Simulation summary

Sc4CoZnAlGa [R3m] by GGA-PBEsol → formation enthalpy -0.46 eV per atom
Ti2NbSn [P42/mmc] by HSE (remark: doubtful: it includes the strain energy of another functional's geometry) → formation enthalpy -0.31 eV per atom
Hf2ZrPd4Ge2Si2 [Immm] by HSE → formation enthalpy -0.96 eV per atom
Nb2Mo5 [C2/m] by PET-OMAD-S (machine-learned potential) → formation enthalpy -0.09 eV per atom
NbSI2 [C2] by PET-OMAD-S+D3(BJ) (machine-learned potential) (remark: doubtful: it relaxed to a cell whose proportions differ from the given one's by over 8%) → formation enthalpy -0.84 eV per atom
ZnSnGePAs [P1] by GGA-PBEsol → formation enthalpy -0.04 eV per atom
Ba8Cu3Au3Zn2 [P1] by r²SCAN+D3(BJ)-ATM → formation enthalpy -0.31 eV per atom
Fr9SbAs2 [Immm] by GGA-PBEsol → formation enthalpy -0.21 eV per atom
HfGeSeTe3 [Cmc21] by MS1 (remark: doubtful: it includes the strain energy of another functional's geometry) → formation enthalpy -0.56 eV per atom
Mg4RhPd2Ag [R-3m] by r²SCAN → formation enthalpy -0.54 eV per atom
WCo3 [P-6m2] by r²SCAN (remark: doubtful) → formation enthalpy 0.29 eV per atom
Zr5NbC2As2 [Amm2] by TM (remark: doubtful: it includes the strain energy of another functional's geometry) → formation enthalpy -1.05 eV per atom
Y2CS [R-3m] by LAK (remark: doubtful: it includes the strain energy of another functional's geometry) → formation enthalpy -1.52 eV per atom
Ni3Ir2Co5 [P3m1] by GGA-PBEsol → formation enthalpy 0.08 eV per atom
BaYbCu2Se2F2 [P4mm] by SevenNet-l3i5 (machine-learned potential) → formation enthalpy -2.07 eV per atom
Ga3Cu3SeS5 [P31m] by PET-OMat-S (machine-learned potential) → formation enthalpy -0.38 eV per atom
Cd4SnSe5 [I-4] by HSE → formation enthalpy -0.61 eV per atom
Hf2RuPdP2 [Ama2] by r²SCAN-L (remark: doubtful: it includes the strain energy of another functional's geometry) → formation enthalpy -0.75 eV per atom
KBaAgHfS4 [P-42c] by r²SCAN → formation enthalpy -1.52 eV per atom
SnIr3O8 [Immm] by r²SCAN → formation enthalpy -1.12 eV per atom
Ga2BP2As [I-4m2] by GGA-PBEsol → formation enthalpy -0.15 eV per atom
MoMnCu6 [P-6m2] by r²SCAN+rVV10 (remark: not the ground state; doubtful: it includes the strain energy of another functional's geometry) → formation enthalpy 0.19 eV per atom
Fe2Co3Pd4 [C2/m] by SevenNet-0 (machine-learned potential) (remark: doubtful: it relaxed to a cell whose proportions differ from the given one's by over 8%) → formation enthalpy 0.01 eV per atom
Rb3CrTe4 [I-43m] by GGA-PBEsol → formation enthalpy -0.51 eV per atom
W3Cr3C2N4 [P3m1] by HSE (remark: doubtful: it includes the strain energy of another functional's geometry) → formation enthalpy 0.04 eV per atom
BeZn3Se2Te2 [Pmm2] by WC (remark: doubtful: it includes the strain energy of another functional's geometry) → formation enthalpy -0.50 eV per atom
Au2CuPbTe4 [I-42m] by HSE → formation enthalpy -0.10 eV per atom
CrCo8 [I4/mmm] by r²SCAN → formation enthalpy 0.10 eV per atom
V6PdSn [P3] by GGA-PBEsol → formation enthalpy -0.12 eV per atom
Cr6WSi [Pm-3] by HSE → formation enthalpy 0.81 eV per atom
Mg5Hg2Se7 [R3m] by PET-OMat-S (machine-learned potential) → formation enthalpy -0.94 eV per atom
HfSn4S4Se6 [P3m1] by PET-OMat-S+D3(BJ) (machine-learned potential) → formation enthalpy -0.65 eV per atom